DFT results

Task: estimate the HSE06 hybrid DFT result for a nanosheet of tungsten disulphide.
Answer: computed minimum vertical band gap 2.538 eV

Task: estimate the DFT (PBE) result for BiMn2O7V (Cm) (-2% isotropic strain within the (001) plane) (remark: doubtful).
Answer: electron effective mass m* 1.32 m_0